Simulation summary

r2SCAN+rVV10 gives HgCd3Br8 in R-3m, no. 166 an avg. Bader charge (Hg) of 0.77 e, an avg. Bader charge (Cd) of 1.08 e and an avg. Bader charge (Br) of -0.50 e.
r²SCAN gives SrAu4Cd2 in I4/mmm, no. 139 a formation enthalpy of -0.5 eV/atom.